## α-cristobalite SiO2(101) surface with 4.9 single silanol groups per nm², surface O atom (bonded to Si, and to Si of the adsorbate; level with the adsorbate-free surface's top heavy atom) beside the adsorbed product of the step O-SiMe2(NMe2)* + N2H4 → O-SiMe2(NHNH2)* + HNMe2 (earlier: SiMe2(NMe2)2 binds at O-H and loses NMe2 as HNMe2), coverage 0.61 × 10¹⁴ cm⁻²
PBEsol ΔSCF on r2SCAN+rVV10 geometries results
remark: its lab check passed, but had no case like this; the product may have lower forms
O 1s XPS binding energy referred to the vacuum level of the surface before adsorption and calibrated to a single measured peak: 537.55 eV
O 1s relative binding energy (substrate line set to zero): -0.40 eV